DFT results

formula	symmetry	theory	remark	result
NiAg5	Cmmm, No. 65	r2SCAN meta-GGA	-	calculated density 10.29 g cm⁻³; average nearest-neighbor distance ⟨dNN⟩ 2.777 Å; lattice parameter along the a axis 4.048 Å; b 11.97 Å; cell length c 3.986 Å; mean Ni-site bond distance (CN = 12) 2.806 Å
Mn7Sn	I4/mmm, No. 139	DFT (PBEsol)	not the ground state; doubtful	calculated density 8.745 g cm⁻³; average nearest-neighbor distance ⟨dNN⟩ 2.433 Å; lattice parameter along the a axis 3.699 Å; cell length c 13.97 Å; first-shell ⟨d⟩ at the Mn site 2.604 Å